Relaxed structures from a DFT study of these cases:
- B on Si's site with added H near the interface of SiO2 on Si(001) (model 2)
- B on Si's site near the interface of SiO2 on Si(001) (model 2)

They can include metastable forms and reference structures, such as a clean host or a free molecule. Learned potentials proposed many of the starting structures, and made any amorphous part.

A periodic cell (BH6O84Si166, net moment 1 μB), relaxed in r2SCAN:
257
Lattice="12.1738 0 0 0 12.1738 0 0.0833 -0.0539 29.9199" pbc="T T T"
H 12.115 8.179 0.066
Si 9.057 6.942 0.207
Si 7.022 10.745 0.547
Si 4.104 5.248 0.667
O 7.844 7.929 0.666
Si 0.925 0.409 0.83
O 8.593 5.571 0.935
H 3.516 1.228 1.129
Si 10.054 3.008 1.102
O 3.863 6.798 1.066
Si 11.152 7.751 1.096
Si 4.902 1.755 1.226
Si 0.019 4.094 1.223
O 2.034 11.421 1.153
Si 10.9 11.643 1.27
Si 7.31 8.838 1.945
O 2.974 9.096 1.896
Si 6.139 0.049 2.221
Si 8.726 4.59 2.242
Si 1.125 2.334 2.311
Si 4.731 3.756 2.372
Si 3.533 7.647 2.423
Si 9.912 1.148 2.494
Si 12.045 6.064 2.47
Si 10.982 9.651 2.473
Si 2.503 10.562 2.465
Si 6.73 4.266 3.546
Si 5.581 7.996 3.517
Si 7.92 0.657 3.649
Si 9.022 9.183 3.632
Si 4.346 11.491 3.627
Si 2.952 3.003 3.688
Si 1.787 6.672 3.712
Si 10.266 5.456 3.833
Si 0.624 10.22 3.84
Si 11.637 1.81 3.889
Si 6.121 6.121 4.907
Si 3.67 1.159 4.988
Si 7.297 2.47 5.008
Si 4.933 9.708 5.03
Si 8.483 10.987 5.033
Si 2.384 4.834 5.061
Si 9.632 7.347 5.059
Si 0.038 12.102 5.146
Si 10.961 3.652 5.173
Si 1.215 8.426 5.178
Si 4.282 5.474 6.32
Si 1.888 0.558 6.434
Si 5.476 1.819 6.371
Si 9.1 3.029 6.443
Si 7.846 6.696 6.418
Si 11.494 7.886 6.45
Si 3.095 9.088 6.418
Si 6.698 10.353 6.425
Si 10.324 11.535 6.425
Si 0.609 4.267 6.499
Si 4.871 3.654 7.731
Si 6.081 -0.003 7.766
Si 9.723 1.188 7.786
Si 1.244 2.394 7.786
Si 8.49 4.869 7.782
Si 12.138 6.086 7.832
Si 3.672 7.265 7.76
Si 7.275 8.521 7.788
Si 10.936 9.725 7.806
Si 2.477 10.911 7.794
Si 7.901 0.582 9.139
Si 11.577 1.774 9.133
Si 3.059 3.036 9.133
Si 6.674 4.246 9.143
Si 1.827 6.711 9.139
Si 0.62 10.335 9.144
Si 10.311 5.456 9.168
Si 5.454 7.911 9.152
Si 9.106 9.107 9.15
Si 4.279 11.554 9.156
Si 3.658 1.198 10.511
Si 7.263 2.392 10.495
Si 10.942 3.596 10.475
Si 2.434 4.871 10.478
Si 6.091 6.097 10.495
Si 9.737 7.303 10.521
Si 1.223 8.528 10.531
Si 4.855 9.727 10.536
Si 8.516 10.933 10.507
Si 12.197 12.141 10.54
Si 9.109 2.956 11.819
Si 0.59 4.247 11.808
Si 4.261 5.487 11.842
Si 1.861 0.591 11.911
Si 5.452 1.802 11.907
Si 7.903 6.725 11.869
Si 11.56 7.923 11.89
Si 3.019 9.161 11.925
Si 6.685 10.36 11.869
Si 10.357 11.491 11.877
Si 8.5 4.818 13.099
Si 9.709 1.125 13.203
Si 1.286 2.479 13.187
Si 4.857 3.673 13.22
Si 12.157 6.059 13.18
Si 3.65 7.291 13.217
Si 7.35 8.588 13.245
Si 10.972 9.711 13.333
Si 6.023 12.128 13.278
Si 2.424 10.952 13.368
Si 11.602 1.788 14.421
Si 6.726 4.266 14.526
Si 10.27 5.422 14.464
Si 1.825 6.56 14.546
Si 5.496 7.966 14.531
Si 7.874 0.519 14.594
Si 3.01 3.269 14.632
Si 9.137 9.151 14.731
Si 0.593 10.33 14.765
Si 4.252 11.543 14.766
Si 11.066 3.614 15.746
B 2.558 4.996 15.657
Si 7.437 2.453 15.843
Si 6.313 6.184 15.82
Si 3.666 1.373 15.937
Si 9.384 7.084 15.896
Si 12.157 0.14 15.993
Si 1.135 8.336 15.986
Si 4.834 9.582 16.129
Si 8.498 10.995 16.158
O 7.837 6.633 16.441
Si 0.842 4.527 16.72
Si 4.001 5.926 16.856
Si 10.117 0.308 17.226
Si 5.589 2.011 17.19
Si 9.413 2.642 17.155
Si 11.491 7.227 17.153
Si 1.808 0.907 17.308
Si 3.184 8.187 17.272
O 0.099 5.821 17.44
Si 6.744 9.976 17.529
O 5.378 3.382 18.044
H 2.195 11.975 18.22
O 6.004 0.877 18.27
Si 1.498 3.022 18.397
O 9.155 3.411 18.608
Si 4.258 4.404 18.618
O 11.285 7.785 18.661
O 3.025 8.469 18.89
O 2.935 3.527 18.994
O 10.134 10.121 18.964
Si 6.033 11.62 19.005
Si 10.569 11.637 19.342
Si 7.23 8.45 19.38
O 6.257 7.136 19.478
O 8.796 7.979 19.546
O 0.42 3.071 19.618
Si 10.275 8.637 19.563
O 4.557 11.343 19.62
O 12.127 11.72 19.831
O 4.831 4.985 20.013
Si 8.928 3.208 20.202
O 7.082 11.689 20.244
O 7.967 1.939 20.441
Si 2.943 8.318 20.5
Si 5.373 6.372 20.622
H 6.896 9.248 20.581
O 9.677 12.115 20.615
O 2.386 0.056 20.791
O 10.34 2.89 20.914
O 8.246 4.478 20.947
O 1.444 7.899 20.942
Si 8.175 0.432 20.989
O 4.088 7.285 21.023
O 11.01 8.79 20.988
Si 3.68 11.262 20.968
Si 0.806 0.001 21.143
Si 11.938 2.85 21.074
O 3.212 9.742 21.197
O 0.276 1.434 21.649
Si 12.206 7.984 21.732
O 11.646 6.478 21.846
O 6.3 5.961 21.896
O 0.164 3.965 22.155
O 4.58 11.679 22.237
Si 7.345 4.771 22.275
O 0.655 11.112 22.327
H 8.005 0.345 22.442
O 6.609 3.391 22.729
Si 12.001 5.336 22.917
O 0.176 8.719 23.176
O 8.25 5.223 23.549
Si 12.237 10.289 23.565
O 4.967 1.572 23.722
O 1.136 5.82 23.711
Si 4.608 0.005 23.767
O 10.71 10.783 23.792
O 10.819 5.251 23.997
Si 6.111 2.638 24.076
O 3.153 11.932 24.43
Si 9.415 4.784 24.594
O 5.715 11.411 24.644
O 9.52 3.172 24.73
O 7.309 1.845 24.842
O 8.207 10.635 24.771
O 0.954 10.563 24.896
O 3.228 5.238 25
O 5.611 6.353 24.953
O 6.315 8.884 24.953
Si 9.722 11.105 25.031
O 5.474 3.748 25.05
Si 1.642 5.416 25.176
O 9.649 0.543 25.256
Si 6.729 10.393 25.354
Si 8.812 1.917 25.454
Si 4.734 5.1 25.484
Si 2.391 11.009 25.507
O 0.971 3.984 25.59
Si 6.04 7.604 25.88
O 3.298 9.722 25.886
O 9.188 5.471 26.05
O 1.27 6.621 26.201
O 10.307 10.183 26.224
O 2.918 2.487 26.533
O 7.369 7.254 26.731
O 0.457 1.566 26.82
Si 1.379 2.924 26.755
O 4.84 7.907 26.921
O 2.171 11.78 26.91
O 8.75 2.24 27.035
O 6.678 10.534 26.988
O 4.721 5.149 27.103
H 3.62 2.632 27.177
Si 8.27 6.025 27.264
Si 3.722 9.002 27.283
O 12.014 8.508 27.5
Si 1.087 7.434 27.59
Si 11.129 9.882 27.57
Si 0.904 0.244 27.68
O 7.296 4.811 27.746
O 12.011 11.217 27.849
O 2.42 8.3 27.933
O 5.427 2.912 28.081
O 1.143 3.707 28.134
Si 5.762 4.506 28.142
O 5.506 0.291 28.27
O 4.417 10.052 28.318
Si 5.833 10.863 28.36
O 9.275 0.157 28.503
Si 8.865 1.725 28.546
O 9.143 6.579 28.519
O 0.914 6.286 28.74
O 10.005 9.794 28.762
Si 5.857 1.673 29.048
O 1.26 0.754 29.181
O 7.449 1.822 29.315
Si 1.305 4.791 29.298
O 9.87 2.65 29.411
O 5.481 5.127 29.601
Si 9.388 11.096 29.588
O 2.873 4.722 29.759

A periodic cell (BH6O84Si166, charge +1), relaxed in r2SCAN:
257
Lattice="12.1738 0 0 0 12.1738 0 0.0833 -0.0539 29.9199" pbc="T T T"
H 12.119 8.173 0.074
Si 9.053 6.933 0.206
Si 7.016 10.739 0.543
Si 4.105 5.243 0.666
O 7.844 7.922 0.673
Si 0.921 0.402 0.83
O 8.591 5.564 0.94
H 3.513 1.22 1.138
Si 10.052 2.999 1.102
O 3.871 6.792 1.075
Si 11.149 7.742 1.096
Si 4.9 1.748 1.223
Si 0.018 4.085 1.22
O 2.028 11.413 1.162
Si 10.895 11.634 1.271
Si 7.306 8.834 1.942
O 2.969 9.087 1.91
Si 6.137 0.042 2.219
Si 8.724 4.58 2.243
Si 1.121 2.325 2.312
Si 4.73 3.748 2.371
Si 3.533 7.638 2.427
Si 9.908 1.139 2.497
Si 12.042 6.054 2.468
Si 10.977 9.641 2.474
Si 2.498 10.554 2.47
Si 6.727 4.256 3.546
Si 5.582 7.989 3.524
Si 9.016 9.176 3.637
Si 4.345 11.486 3.629
Si 7.916 0.648 3.651
Si 2.951 2.994 3.686
Si 1.78 6.659 3.715
Si 10.264 5.447 3.835
Si 0.614 10.211 3.845
Si 11.633 1.803 3.891
Si 6.12 6.111 4.908
Si 3.668 1.151 4.99
Si 7.294 2.461 5.01
Si 4.93 9.701 5.031
Si 8.478 10.979 5.037
Si 2.385 4.823 5.062
Si 9.63 7.338 5.058
Si 10.96 3.643 5.177
Si 1.214 8.415 5.178
Si 0.033 12.092 5.15
Si 4.28 5.467 6.321
Si 1.884 0.554 6.434
Si 5.473 1.812 6.373
Si 9.095 3.022 6.445
Si 7.841 6.691 6.422
Si 3.09 9.082 6.42
Si 6.692 10.348 6.431
Si 10.318 11.529 6.432
Si 0.607 4.261 6.5
Si 11.487 7.881 6.452
Si 4.871 3.648 7.732
Si 6.075 -0.01 7.773
Si 9.719 1.183 7.79
Si 1.244 2.388 7.788
Si 8.49 4.864 7.782
Si 12.14 6.081 7.832
Si 3.67 7.256 7.759
Si 7.271 8.513 7.791
Si 10.933 9.716 7.81
Si 2.472 10.902 7.796
Si 7.896 0.578 9.144
Si 11.574 1.772 9.132
Si 3.058 3.034 9.132
Si 6.669 4.244 9.143
Si 1.821 6.71 9.14
Si 0.618 10.333 9.148
Si 10.306 5.455 9.168
Si 5.443 7.908 9.155
Si 9.097 9.104 9.156
Si 4.271 11.552 9.161
Si 3.656 1.196 10.513
Si 7.262 2.393 10.495
Si 10.945 3.596 10.473
Si 2.434 4.868 10.475
Si 6.091 6.095 10.494
Si 9.738 7.299 10.523
Si 1.22 8.523 10.535
Si 4.849 9.719 10.543
Si 8.513 10.927 10.513
Si 12.195 12.139 10.539
Si 9.106 2.958 11.817
Si 0.589 4.25 11.805
Si 4.253 5.489 11.843
Si 1.858 0.594 11.91
Si 5.451 1.804 11.907
Si 7.893 6.728 11.871
Si 11.554 7.929 11.893
Si 3.008 9.166 11.933
Si 6.676 10.36 11.874
Si 10.357 11.492 11.875
Si 8.502 4.821 13.096
Si 9.712 1.126 13.198
Si 1.288 2.482 13.184
Si 4.862 3.679 13.214
Si 12.156 6.06 13.175
Si 3.653 7.289 13.223
Si 7.353 8.586 13.251
Si 10.971 9.715 13.336
Si 6.024 12.131 13.279
Si 2.419 10.957 13.372
Si 11.602 1.793 14.417
Si 6.72 4.269 14.53
Si 10.267 5.432 14.46
Si 5.486 7.982 14.538
Si 7.88 0.522 14.59
Si 3.008 3.274 14.632
Si 1.806 6.575 14.553
Si 9.138 9.163 14.735
Si 0.588 10.343 14.768
Si 4.252 11.552 14.763
B 2.586 5.011 15.646
Si 11.07 3.623 15.735
Si 7.449 2.454 15.836
Si 6.328 6.195 15.816
Si 3.673 1.379 15.934
Si 9.392 7.095 15.895
Si 12.155 0.151 15.995
Si 1.133 8.351 15.994
Si 4.836 9.602 16.136
Si 8.501 11.005 16.163
O 7.844 6.643 16.435
Si 0.845 4.538 16.703
Si 4.001 5.947 16.848
Si 10.121 0.318 17.234
Si 5.598 2.018 17.186
Si 9.418 2.654 17.156
Si 11.49 7.235 17.158
Si 1.811 0.921 17.302
Si 3.187 8.206 17.274
O 0.11 5.83 17.423
Si 6.748 9.992 17.536
O 5.4 3.407 18.01
H 2.211 12.005 18.227
O 5.991 0.894 18.279
Si 1.512 3.036 18.391
O 9.153 3.432 18.596
Si 4.279 4.415 18.604
O 11.277 7.771 18.668
O 3.029 8.469 18.889
O 10.158 10.122 18.945
O 2.958 3.532 18.964
Si 6.031 11.633 19.012
Si 10.579 11.637 19.346
Si 7.23 8.465 19.392
O 6.258 7.15 19.478
O 0.438 3.105 19.607
O 8.795 8 19.55
Si 10.28 8.645 19.567
O 4.559 11.339 19.62
O 12.136 11.73 19.826
O 4.844 4.995 19.995
Si 8.935 3.218 20.194
O 7.085 11.699 20.244
O 7.982 1.94 20.418
Si 2.943 8.318 20.503
Si 5.379 6.379 20.624
H 6.889 9.265 20.588
O 9.68 12.104 20.615
O 2.394 0.057 20.787
O 10.353 2.894 20.886
O 8.252 4.479 20.947
O 1.443 7.898 20.934
Si 8.183 0.44 20.988
O 4.088 7.282 21.02
O 11.018 8.805 20.987
Si 3.684 11.262 20.973
Si 0.815 0.011 21.142
Si 11.95 2.868 21.063
O 3.213 9.742 21.196
O 0.294 1.453 21.629
Si 12.21 7.992 21.734
O 11.642 6.49 21.849
O 6.305 5.96 21.892
O 0.163 3.98 22.147
O 4.584 11.675 22.24
Si 7.347 4.768 22.276
O 0.653 11.132 22.331
H 8.012 0.367 22.44
O 6.608 3.387 22.721
Si 11.998 5.346 22.919
O 0.189 8.732 23.172
O 8.248 5.217 23.552
Si 0.065 10.3 23.567
O 4.969 1.57 23.719
O 1.134 5.825 23.713
Si 4.611 0.004 23.771
O 10.709 10.783 23.793
O 10.815 5.255 23.995
Si 6.113 2.636 24.072
O 3.156 11.931 24.432
Si 9.416 4.781 24.597
O 5.717 11.41 24.649
O 9.526 3.17 24.736
O 7.314 1.846 24.836
O 8.208 10.633 24.773
O 0.954 10.571 24.9
O 5.479 3.748 25.047
O 3.225 5.228 24.997
O 5.606 6.352 24.95
O 6.313 8.882 24.954
Si 9.723 11.103 25.033
Si 1.641 5.413 25.177
O 9.65 0.54 25.259
Si 6.73 10.389 25.355
Si 8.813 1.915 25.453
Si 4.733 5.096 25.48
Si 2.392 11.011 25.511
O 0.964 3.983 25.591
Si 6.036 7.601 25.88
O 3.293 9.72 25.89
O 9.188 5.469 26.052
O 1.274 6.617 26.204
O 10.307 10.182 26.227
O 2.914 2.479 26.52
Si 1.377 2.919 26.749
O 7.364 7.249 26.733
O 0.452 1.563 26.825
O 4.837 7.902 26.922
O 2.171 11.781 26.915
O 8.744 2.235 27.037
O 6.679 10.528 26.99
O 4.719 5.144 27.1
H 3.619 2.628 27.159
Si 8.266 6.021 27.263
Si 3.718 8.996 27.284
O 12.014 8.502 27.504
Si 1.086 7.43 27.591
Si 11.13 9.877 27.57
Si 0.902 0.241 27.681
O 7.296 4.805 27.749
O 2.418 8.295 27.939
O 12.01 11.212 27.857
O 5.426 2.907 28.081
O 1.154 3.7 28.134
Si 5.761 4.502 28.139
O 5.501 0.285 28.271
O 4.414 10.045 28.322
Si 5.827 10.858 28.355
O 9.273 0.15 28.506
Si 8.861 1.718 28.545
O 9.139 6.573 28.521
O 0.91 6.281 28.743
O 10.006 9.786 28.765
Si 5.855 1.667 29.043
O 1.257 0.749 29.186
O 7.446 1.812 29.319
Si 1.304 4.787 29.294
O 9.866 2.64 29.415
O 5.479 5.12 29.6
Si 9.386 11.086 29.585
O 2.868 4.721 29.772

A periodic cell (BH6O84Si166, charge -1), relaxed in r2SCAN:
257
Lattice="12.1738 0 0 0 12.1738 0 0.0833 -0.0539 29.9199" pbc="T T T"
H 12.086 8.192 0.062
Si 9.038 6.957 0.212
Si 7.007 10.755 0.545
Si 4.07 5.25 0.669
O 7.819 7.941 0.661
Si 0.904 0.422 0.824
O 8.57 5.583 0.93
H 3.492 1.24 1.117
Si 10.025 3.021 1.099
O 3.809 6.799 1.058
Si 11.129 7.767 1.098
O 2.011 11.432 1.143
Si 4.878 1.765 1.225
Si 12.162 4.108 1.23
Si 10.88 11.656 1.267
Si 7.283 8.848 1.943
O 2.944 9.108 1.884
Si 6.114 0.059 2.217
Si 8.698 4.604 2.241
Si 1.098 2.345 2.307
Si 4.703 3.766 2.374
Si 3.497 7.657 2.416
Si 9.883 1.162 2.485
Si 12.017 6.08 2.472
Si 10.955 9.666 2.472
Si 2.476 10.573 2.458
Si 6.702 4.286 3.543
Si 5.546 8.008 3.505
Si 7.891 0.675 3.642
Si 8.992 9.201 3.627
Si 4.316 11.504 3.619
Si 2.921 3.017 3.686
Si 1.756 6.69 3.713
Si 10.234 5.476 3.83
Si 0.597 10.238 3.833
Si 11.607 1.826 3.881
Si 6.088 6.14 4.904
Si 3.639 1.173 4.98
Si 7.268 2.49 5
Si 4.898 9.722 5.02
Si 8.45 11.008 5.025
Si 2.351 4.851 5.057
Si 9.598 7.367 5.057
Si 12.178 12.121 5.138
Si 10.931 3.67 5.165
Si 1.179 8.446 5.175
Si 4.248 5.494 6.316
Si 1.852 0.579 6.423
Si 5.444 1.84 6.359
Si 9.072 3.05 6.436
Si 7.814 6.721 6.416
Si 11.459 7.911 6.446
Si 3.058 9.11 6.408
Si 6.662 10.37 6.41
Si 10.289 11.559 6.416
Si 0.576 4.287 6.493
Si 6.044 0.017 7.747
Si 4.833 3.67 7.723
Si 3.635 7.29 7.75
Si 9.692 1.212 7.78
Si 1.208 2.413 7.778
Si 8.457 4.889 7.774
Si 12.102 6.109 7.824
Si 7.243 8.551 7.784
Si 10.895 9.754 7.799
Si 2.434 10.936 7.781
Si 7.864 0.597 9.12
Si 11.545 1.796 9.132
Si 3.018 3.056 9.129
Si 6.639 4.262 9.129
Si 1.79 6.738 9.129
Si 5.418 7.941 9.134
Si 0.576 10.367 9.135
Si 4.236 11.585 9.132
Si 10.278 5.481 9.161
Si 9.072 9.142 9.151
Si 12.163 -0.004 10.548
Si 3.609 1.215 10.507
Si 7.211 2.395 10.474
Si 10.907 3.622 10.467
Si 2.395 4.899 10.466
Si 6.048 6.119 10.466
Si 9.7 7.333 10.511
Si 1.178 8.563 10.514
Si 4.811 9.771 10.505
Si 8.489 10.975 10.515
Si 9.064 2.953 11.779
Si 0.554 4.284 11.805
Si 4.231 5.513 11.818
Si 7.86 6.743 11.835
Si 6.639 10.4 11.842
Si 1.821 0.615 11.932
Si 5.4 1.821 11.896
Si 11.523 7.949 11.884
Si 2.983 9.203 11.887
Si 10.331 11.533 11.906
Si 8.422 4.802 13.033
Si 9.688 1.186 13.232
Si 1.25 2.524 13.19
Si 4.785 3.686 13.203
Si 12.111 6.094 13.183
Si 3.585 7.337 13.155
Si 7.282 8.617 13.191
Si 5.981 -0.02 13.281
Si 10.938 9.731 13.344
Si 2.392 10.961 13.379
Si 10.186 5.39 14.385
Si 11.579 1.892 14.469
Si 6.673 4.255 14.479
Si 1.829 6.581 14.515
Si 5.436 7.982 14.465
Si 7.833 0.556 14.596
Si 2.959 3.331 14.639
Si 9.057 9.176 14.678
Si 0.569 10.336 14.801
Si 4.22 11.559 14.791
B 2.45 5.04 15.673
Si 6.171 6.17 15.73
Si 9.184 7.043 15.718
Si 11.027 3.729 15.834
Si 3.619 1.421 15.93
Si 7.39 2.48 15.859
Si 12.154 0.197 15.982
Si 1.205 8.333 16.019
Si 4.863 9.572 16.129
Si 8.475 11.012 16.127
O 7.693 6.636 16.341
Si 0.744 4.799 16.848
Si 3.973 5.924 16.838
O 10.292 7.076 16.914
Si 10.111 0.287 17.19
Si 5.54 2.009 17.198
Si 9.388 2.63 17.166
Si 1.745 1.089 17.315
Si 11.89 6.97 17.301
Si 3.234 8.19 17.285
Si 6.793 9.953 17.531
O 5.305 3.336 18.109
O 5.981 0.835 18.234
H 2.111 0.037 18.297
Si 1.414 3.225 18.435
Si 4.244 4.455 18.619
O 9.157 3.331 18.658
O 10.626 9.924 18.707
O 11.719 7.464 18.863
O 3.032 8.462 18.911
O 2.87 3.679 19.041
Si 5.989 11.584 18.983
Si 10.656 11.477 19.213
Si 7.495 8.426 19.344
O 9.068 7.944 19.401
O 6.474 7.15 19.507
Si 10.601 8.487 19.452
O 4.496 11.318 19.572
O 0.415 3.102 19.717
O 12.132 11.801 19.834
O 4.901 5.056 19.974
Si 8.949 3.081 20.241
O 6.946 11.642 20.292
O 9.588 11.722 20.422
O 8.054 1.764 20.461
Si 3.023 8.313 20.521
Si 5.506 6.409 20.594
H 7.291 9.231 20.567
O 2.388 0.065 20.817
Si 8.205 0.226 20.939
O 11.173 8.79 20.94
O 10.347 2.776 20.979
O 8.255 4.349 20.976
O 4.259 7.368 21.002
Si 3.676 11.266 20.956
O 1.583 7.799 21.058
Si 0.81 0.006 21.159
Si 11.942 2.822 21.155
O 3.212 9.751 21.219
O 0.313 1.423 21.738
Si 0.126 7.952 21.75
O 6.378 5.946 21.891
O 11.67 6.469 21.867
O 4.59 11.699 22.215
O 0.109 3.937 22.254
Si 7.359 4.716 22.281
O 0.644 11.078 22.307
H 8.162 0.119 22.4
O 6.566 3.368 22.731
Si 11.992 5.342 22.961
O 0.205 8.695 23.2
O 8.255 5.156 23.567
Si 12.236 10.268 23.556
O 1.141 5.821 23.736
Si 4.604 -0.008 23.753
O 4.953 1.56 23.765
O 10.704 10.754 23.785
Si 6.108 2.621 24.09
O 10.813 5.303 24.051
O 3.149 11.907 24.412
Si 9.423 4.766 24.621
O 5.711 11.39 24.627
O 7.336 1.837 24.818
O 9.57 3.155 24.754
O 8.205 10.626 24.776
O 0.94 10.57 24.894
O 3.234 5.2 25.005
O 5.602 6.346 24.952
O 6.315 8.872 24.958
Si 9.724 11.086 25.026
O 5.499 3.734 25.082
Si 1.652 5.406 25.193
O 9.661 0.524 25.257
Si 8.83 1.902 25.45
Si 6.725 10.384 25.351
Si 4.742 5.084 25.491
Si 2.38 11.004 25.5
O 0.966 3.981 25.604
Si 6.028 7.594 25.883
O 3.278 9.713 25.889
O 9.167 5.445 26.074
O 1.298 6.612 26.221
O 10.304 10.167 26.222
O 2.899 2.483 26.584
O 7.351 7.239 26.741
O 0.44 1.561 26.815
Si 1.357 2.922 26.773
O 4.827 7.905 26.919
O 2.164 11.784 26.899
O 8.734 2.228 27.029
O 6.667 10.537 26.983
O 4.722 5.156 27.109
H 3.602 2.664 27.217
Si 8.256 6.017 27.283
Si 3.712 9.002 27.286
O 12.011 8.501 27.499
Si 1.086 7.433 27.603
Si 11.123 9.875 27.571
Si 0.896 0.24 27.674
O 7.289 4.807 27.784
O 12.008 11.209 27.844
O 2.414 8.304 27.95
O 5.409 2.919 28.091
O 1.088 3.707 28.145
Si 5.749 4.511 28.161
O 5.489 0.296 28.263
O 4.409 10.055 28.314
Si 5.824 10.869 28.358
O 9.267 0.159 28.499
Si 8.85 1.724 28.544
O 9.134 6.591 28.524
O 0.9 6.289 28.752
O 9.997 9.796 28.76
Si 5.838 1.673 29.051
O 1.246 0.758 29.173
O 7.432 1.817 29.31
Si 1.277 4.79 29.309
O 9.846 2.661 29.404
O 5.455 5.139 29.611
Si 9.376 11.098 29.587
O 2.853 4.708 29.745
